According to r²SCAN molecular dynamics, a recoiling S atom in MoS2 (molybdenum disulphide) (2H phase, one run with a 15.7 eV PKA bonded to 3 Mo atoms, 150-atom cell at 0 K, r2SCAN+rVV10 lattice constants, PKA launched ~3° off [10-10] and 65° from the vector to a bonded neighbour, aimed 1.4 Å wide of the Mo atom 3.7 Å in front) has a time of maximum potential energy of 81.8 fs, a distance of the primary knock-on atom (PKA) from its initial position when the potential energy is highest of 3.55 Å, a shortest Mo-Mo interatomic distance in the supercell during the trajectory of 2.74 Å, a Mo–S distance of closest approach in the simulation cell of 2.05 Å and a shortest S-S interatomic distance in the supercell during the trajectory of 1.79 Å.